1. rhombohedral Mg$_{3}$In$_{2}$Se$_{6}$ (space group R$\bar{3}$m): r2SCAN+rVV10 ΔH$_{f}$ -1.10 eV per atom
2. orthorhombic TbNiGe$_{3}$ (space group Cmmm): r2SCAN ΔH$_{f}$ -0.62 eV per atom